Computed values

According to r²SCAN, a Re atom occupying an Al lattice site ($\mathrm{Re_{Al}}$) in Al$_{7}$BN$_{8}$ [#8] (an ordered alloy, on the 4b site with 4 N neighbours at a mean 1.90 Å) has a shortest Re–N separation, defect charge +1 of 1.97 angstrom, a Re off-site displacement, q = +1 of 0.20 angstrom, a shortest Re–N separation, defect charge -1 of 2.07 angstrom and a Re off-site displacement, q = -1 of 0.31 angstrom.